Computed values

monoclinic hafnium oxide, complex of a Ba-for-Hf substitution and a Ti-for-Hf substitution (Ba_Hf–Ti_Hf), charge -1, spin 1/2, about C1 symmetry, nucleus: Hf with 7 O at 2.01 to 2.32 Å, 2.11 Å from the atom with the most spin | PBEsol on HSE06 geometries (remark: this charge is never the stable one) | N↑ − N↓ in the atom's Voronoi cell -0.001 electrons
Si (silicon), complex of a Pt substitutional and Li in an interstitial position (Pt_Si–Liᵢ), charge 0, spin 1/2, about C1 symmetry, nucleus: Si with 4 Si at 2.35 to 2.36 Å, 5.96 Å from the atom with the most spin, mean of 2 alike | DD-PBE0 on HSE06 geometries (remark: the ground state is unsure) | N↑ − N↓ in the atom's Voronoi cell 0.031 electrons
4H-silicon carbide, Rh-for-Si substitution (Rh_Si), 4H polytype, charge 0, spin 1/2, on the hexagonal site of Si, about Cs symmetry, nucleus: Si with 4 C at 1.87 to 1.89 Å, 3.12 Å from the atom with the most spin, mean of 2 alike | DD-PBE0 on HSE06 geometries | N↑ − N↓ in the atom's Voronoi cell 0.023 electrons
HfZrO4 in Pc, La on Zr's site next to Ti on Hf's site, polar orthorhombic phase, Hf and Zr in alternate (001) planes, charge -2, spin 1/2, about C1 symmetry, nucleus: Zr with 7 O at 2.05 to 2.26 Å, 3.47 Å from the atom with the most spin | DD-PBE0 on HSE06 geometries | N↑ − N↓ in the atom's Voronoi cell 0.001 electrons